DFT results

* molybdenite (moly disulfide) (P6_3/mmc): perturbation theory for the dielectric response (r²SCAN) optical dielectric constant entering the Fröhlich polaron model 11.64